crystal	case	method	remark	initial-state O 1s binding-energy shift (relative to its element's mean in the defect-free film) [eV]	initial-state O 1s binding-energy shift (relative to the same atom without the defect) [eV]
non-crystalline In–Ga–Zn oxide with [In]:[Ga]:[Zn] = 2:1:2	O atom (bonded to 3 In and 1 Zn; 2.73 Å from the defect) at an O vacancy holding one H (charge +1; as H on metal; the missing O was bonded to 1 In, 1 Ga and 1 Zn; nearest metals Ga at 1.8 Å, Zn at 1.9 Å, In at 2.2 Å, In at 3.5 Å and Ga at 3.5 Å)	r2SCAN	not checked against measurements; a learned potential made the glass; without the cell's charged background, about 0.2 eV higher per unit of positive charge; with the core hole its sign may differ	0.30	0.25